{"formula": "CdZnTeSe", "sg": "I2_12_12_1", "xc": "r2SCAN+rVV10 shifted to the HSE06 gap", "index of refraction along a at a wavelength of 589 nm": 2.86, "refractive index n along [010] at λ = 589 nm": 2.87, "real part of the refractive index for E ∥ c at 589 nm": 2.89}
{"formula": "2H-LiNbSe2", "sg": "P6_3/mmc", "xc": "r2SCAN shifted to the HSE06 gap", "ordinary refractive index at 589 nm": 5.45, "real part of the refractive index for E ∥ c at 589 nm": 3.51}